Computed values

monoclinic Cu-Pd-Ag compound CuPdAg4 in No. 12 by r²SCAN => density 10.45 g/cm^3, average nearest-neighbor distance 2.796 Å, lattice constant a 4.885 Å, unit cell dimension b 8.527 Å, c lattice constant 4.856 Å, lattice parameter β (conventional cell) 109.1 deg
monoclinic ordered Mg0.4Cd0.2Hg0.2Zn0.2S in No. 8 by PBE0+SOC => atomic volume 23.1 Å^3/atom
tetragonal zinc zirconium nitride ZnZr3N4 in No. 139, at the lattice parameters of MgZr3N4 by r²SCAN+D3(BJ)+SOC => density of electronic states g(E) within roughly 0.2 eV on either side of the Fermi level 0.229 states/eV per atom
cubic Ag-Pt compound Ag7Pt in No. 225, at the lattice parameters of Rh7Pt by LDA+SOC => density of electronic states g(E) within roughly 0.2 eV on either side of the Fermi level 0.233 states/eV per atom